{"compound": "FeO5Rb6Zn", "space_group": "Cm", "method": "r²SCAN+U", "mean Bader basin volume (Rb) [Å³]": 27.1, "mean Bader basin volume (Zn) [Å³]": 16.4, "mean Bader basin volume (Fe) [Å³]": 18.3, "mean Bader basin volume (O) [Å³]": 19.1}
{"compound": "MgAuZn2", "space_group": "Cmcm", "method": "r²SCAN", "mean Bader basin volume (Mg) [Å³]": 6.7, "mean Bader basin volume (Au) [Å³]": 28.2, "mean Bader basin volume (Zn) [Å³]": 17.3}
{"compound": "Pd2CuSb", "space_group": "Fm-3m", "method": "r²SCAN", "mean Bader basin volume (Pd) [Å³]": 16.6, "mean Bader basin volume (Cu) [Å³]": 11.9, "mean Bader basin volume (Sb) [Å³]": 17.8}
{"compound": "CrO7P2", "space_group": "P21/c", "method": "r²SCAN+U", "mean Bader basin volume (Cr) [Å³]": 6.7, "mean Bader basin volume (P) [Å³]": 2.8, "mean Bader basin volume (O) [Å³]": 15.2}
{"compound": "YbOsO3", "space_group": "Cmcm", "method": "r²SCAN", "mean Bader basin volume (Yb) [Å³]": 12.0, "mean Bader basin volume (Os) [Å³]": 12.4, "mean Bader basin volume (O) [Å³]": 10.6}
{"compound": "BMn11Sc", "space_group": "P1", "method": "r²SCAN", "mean Bader basin volume (Sc) [Å³]": 11.8, "mean Bader basin volume (Mn) [Å³]": 14.3, "mean Bader basin volume (B) [Å³]": 13.1}
{"compound": "CaSc3Zn4", "space_group": "P4/mmm", "method": "r²SCAN", "mean Bader basin volume (Ca) [Å³]": 13.6, "mean Bader basin volume (Sc) [Å³]": 12.9, "mean Bader basin volume (Zn) [Å³]": 26.2}
{"compound": "AuGa3Sr4", "space_group": "Pmm2", "method": "r²SCAN", "mean Bader basin volume (Sr) [Å³]": 23.3, "mean Bader basin volume (Au) [Å³]": 40.8, "mean Bader basin volume (Ga) [Å³]": 37.5}
{"compound": "BiSb7Te12", "space_group": "C2/m", "method": "r²SCAN+rVV10", "mean Bader basin volume (Bi) [Å³]": 26.9, "mean Bader basin volume (Sb) [Å³]": 25.8, "mean Bader basin volume (Te) [Å³]": 37.9}
{"compound": "Ga6InSc5", "space_group": "Immm", "method": "r²SCAN", "mean Bader basin volume (Sc) [Å³]": 12.3, "mean Bader basin volume (In) [Å³]": 22.5, "mean Bader basin volume (Ga) [Å³]": 23.8}
{"compound": "Na2O8P2Ti", "space_group": "P-3", "method": "r²SCAN", "mean Bader basin volume (Na) [Å³]": 9.4, "mean Bader basin volume (Ti) [Å³]": 6.8, "mean Bader basin volume (P) [Å³]": 2.8, "mean Bader basin volume (O) [Å³]": 16.0}
{"compound": "Mo14NbV", "space_group": "Cmmm", "method": "r²SCAN", "mean Bader basin volume (Nb) [Å³]": 14.1, "mean Bader basin volume (V) [Å³]": 11.1, "mean Bader basin volume (Mo) [Å³]": 16.0}
{"compound": "AsO6PtSr", "space_group": "P312", "method": "r²SCAN", "mean Bader basin volume (Sr) [Å³]": 17.7, "mean Bader basin volume (Pt) [Å³]": 12.2, "mean Bader basin volume (As) [Å³]": 6.0, "mean Bader basin volume (O) [Å³]": 14.1}
{"compound": "η-carbide CCo3Mo3", "method": "r²SCAN", "mean Bader basin volume (Mo) [Å³]": 13.7, "mean Bader basin volume (Co) [Å³]": 11.4, "mean Bader basin volume (C) [Å³]": 9.2}
{"compound": "BiP2Y3", "space_group": "P-3m1", "method": "r²SCAN+rVV10", "mean Bader basin volume (Y) [Å³]": 15.8, "mean Bader basin volume (Bi) [Å³]": 40.5, "mean Bader basin volume (P) [Å³]": 31.7}
{"compound": "Al8NbY3", "space_group": "R3m", "method": "r²SCAN", "mean Bader basin volume (Y) [Å³]": 16.4, "mean Bader basin volume (Nb) [Å³]": 21.8, "mean Bader basin volume (Al) [Å³]": 19.6}
{"compound": "orthorhombic magnesium germanium nitride", "space_group": "Pna21", "method": "r²SCAN", "mean Bader basin volume (Mg) [Å³]": 5.2, "mean Bader basin volume (Ge) [Å³]": 8.8, "mean Bader basin volume (N) [Å³]": 16.4}
{"compound": "ScCr6Si6", "space_group": "P6/mmm", "method": "r²SCAN", "mean Bader basin volume (Sc) [Å³]": 10.1, "mean Bader basin volume (Cr) [Å³]": 10.8, "mean Bader basin volume (Si) [Å³]": 15.3}
{"compound": "CaCuAgIn", "space_group": "F-43m", "method": "r²SCAN", "mean Bader basin volume (Ca) [Å³]": 12.9, "mean Bader basin volume (Cu) [Å³]": 19.8, "mean Bader basin volume (Ag) [Å³]": 23.3, "mean Bader basin volume (In) [Å³]": 23.8}
{"compound": "CoPtZn2", "space_group": "P4/mmm", "method": "r²SCAN", "mean Bader basin volume (Co) [Å³]": 11.8, "mean Bader basin volume (Pt) [Å³]": 19.2, "mean Bader basin volume (Zn) [Å³]": 11.1}
{"compound": "C9H11CdClN6O", "space_group": "P-1", "method": "r²SCAN+rVV10", "mean Bader basin volume (Cd) [Å³]": 15.8, "mean Bader basin volume (C) [Å³]": 9.5, "mean Bader basin volume (O) [Å³]": 16.4, "mean Bader basin volume (N) [Å³]": 12.6, "mean Bader basin volume (H) [Å³]": 6.3, "mean Bader basin volume (Cl) [Å³]": 35.5}
{"compound": "Sc2MgHfN", "space_group": "P4/mmm", "method": "r²SCAN", "mean Bader basin volume (Sc) [Å³]": 14.3, "mean Bader basin volume (Mg) [Å³]": 10.6, "mean Bader basin volume (Hf) [Å³]": 36.2, "mean Bader basin volume (N) [Å³]": 14.5}
{"compound": "cesium iodate (CsIO3)", "space_group": "Pmn21", "method": "r²SCAN", "mean Bader basin volume (Cs) [Å³]": 34.3, "mean Bader basin volume (I) [Å³]": 17.1, "mean Bader basin volume (O) [Å³]": 17.2}
{"compound": "EuNi5", "space_group": "P6/mmm", "method": "r²SCAN", "mean Bader basin volume (Eu) [Å³]": 16.9, "mean Bader basin volume (Ni) [Å³]": 13.0}
{"compound": "Ag2KSe4Ta", "space_group": "Ama2", "method": "r²SCAN+rVV10", "mean Bader basin volume (K) [Å³]": 25.4, "mean Bader basin volume (Ag) [Å³]": 22.8, "mean Bader basin volume (Ta) [Å³]": 15.2, "mean Bader basin volume (Se) [Å³]": 36.7}
{"compound": "CaPt3Si2", "space_group": "C2/m", "method": "r²SCAN", "mean Bader basin volume (Ca) [Å³]": 12.5, "mean Bader basin volume (Pt) [Å³]": 21.7, "mean Bader basin volume (Si) [Å³]": 11.6}
{"compound": "Ba6AgTe2I3", "space_group": "C2/m", "method": "r²SCAN+rVV10", "mean Bader basin volume (Ag) [Å³]": 53.3, "mean Bader basin volume (Ba) [Å³]": 31.6, "mean Bader basin volume (Te) [Å³]": 54.8, "mean Bader basin volume (I) [Å³]": 54.0}
{"compound": "BaNbO6V", "space_group": "P3", "method": "r²SCAN", "mean Bader basin volume (Ba) [Å³]": 25.3, "mean Bader basin volume (Nb) [Å³]": 9.4, "mean Bader basin volume (V) [Å³]": 6.4, "mean Bader basin volume (O) [Å³]": 15.4}
{"compound": "Mn2Mo", "space_group": "Fd-3m", "method": "r²SCAN", "mean Bader basin volume (Mo) [Å³]": 16.8, "mean Bader basin volume (Mn) [Å³]": 12.2}
{"compound": "hafnium oxysulfide (HfOS)", "space_group": "P4/nmm", "method": "r²SCAN", "mean Bader basin volume (Hf) [Å³]": 10.6, "mean Bader basin volume (O) [Å³]": 10.0, "mean Bader basin volume (S) [Å³]": 19.9}
{"compound": "AlFrS2", "space_group": "C2/c", "method": "r²SCAN+rVV10", "mean Bader basin volume (Fr) [Å³]": 43.2, "mean Bader basin volume (Al) [Å³]": 5.0, "mean Bader basin volume (S) [Å³]": 38.1}
{"compound": "RhSi2Sr", "space_group": "Cmcm", "method": "r²SCAN", "mean Bader basin volume (Sr) [Å³]": 19.2, "mean Bader basin volume (Rh) [Å³]": 21.6, "mean Bader basin volume (Si) [Å³]": 19.5}